| crystal | symmetry | case | functional | remark | result |
|---|---|---|---|---|---|
| extra hydrogen atom in an interstitial position near the boundary between SiO2 (amorphous) and MoS2 (monolayer) | - | 0.4 Å into monolayer MoS2 from interface 1, bonded to 1 O in charge state +1 and to 1 S in charge state -1 | r²SCAN+rVV10 | one site in one model; a metastable level in HSE06; the same calculation in HSE06 missed its lab check | transition level above valence band of monolayer MoS2 (0/-1) 1.59 eV |
| N2OSi2 | Cmc2_1 | P atom occupying a Si lattice site paired with a P atom occupying a Si lattice site, charge -2, atom: P with 3 N at 1.53 to 1.70 Å and 1 O at 1.60 Å, part of the defect | PBEsol ΔSCF on r²SCAN geometries | such values missed their lab check, which had only other elements | core-level P 2p binding-energy shift (relative to P on Si's site at charge +1) -2.83 eV |
| adsorbate-free Ta(110) surface | - | ordered monolayer of the carboxylic acid C7H6O2 (R-COOH → RCOO* + ½ H2, R = phenyl), 5.21 molecules/nm², 2 per cell | rev-vdW-DF2 | this kind of calculation missed its lab check; such changes were mostly too negative; a carboxylate has bent over, and binds through its carbon too | change in work function on coating -1.28 eV |
| Hf(NH2)F4(ads) → Hf(NH)F4(ads) + H(ads) on HfN(100) with mixed Hf/N termination | - | - | rev-vdW-DF2 | - | N-H distance in the transition state (breaking bond) 1.44 Å; magnitude of the transition state's imaginary frequency (rigid slab) 1356 cm-1; net Bader charge on the adsorbate in the transition state -1.06 e; zero-point correction to the forward barrier -0.15 eV |
| β-Ga2O3 film (C2/m phase, (100) orientation, free-standing, 6 cation layers) | - | clean 2×1 slab cell, 1 Sc replacing Ga per 35 Å² cell, dopants in the surface cation layer, indices w.r.t. the 12.2 × 3.0 × 5.8 Å cell | one-shot HSE06 on r²SCAN+rVV10 orbitals and geometries | not checked against measurements | solution energy (taking up bixbyite Sc2O3 and giving off β-Ga2O3) 0.073 eV per Sc |
| GaN | - | Mg atom occupying a Ga lattice site paired with the Be interstitial, charge +1, Cs symmetry, local vibrational mode: the 8th highest of 8, mostly of atoms other than the defect's Be, in a phonon gap | r2SCAN meta-GGA | - | share of the mode's kinetic energy (on a Mg 2.26 Å from the defect's Be) 0.16; share of the mode's kinetic energy (on the defect's Be) 0.05; share of the mode's kinetic energy (on a nearby Ga, the highest in share of 4 such) 0.05; share of the mode's kinetic energy (on a nearby Ga, the 2nd highest in share of 4 such) 0.04; share of the mode's kinetic energy (on a nearby Ga, the 3rd highest in share of 4 such) 0.04; share of the mode's kinetic energy (on a Ga 2.60 Å from the defect's Be, the higher in share of 2 such) 0.03 |
| monoclinic O2Zr | P2_1/c | Tc atom occupying a Zr lattice site, charge -1, spin 1, about C1 symmetry, nucleus: Zr with 7 O at 2.05 to 2.27 Å, 3.18 Å from the atom with the most spin | r²SCAN on HSE06 geometries | not checked against measurements | quadrupole coupling eQVzz/h of ⁹¹Zr -19.2 MHz |
| near-interface H interstitial at HfO2 on GaN(0001) | - | 2.4 Å into GaN from interface 2, N face (000-1) of GaN against HfO2, bonded to 1 N at charge +1 and to 3 Ga at charge -1 | HISS | one site in one model; one charge is only metastable; its depth differs with its charge; the same calculation in HSE06 missed its lab check | transition level above valence band of GaN (+1/0) 6.15 eV |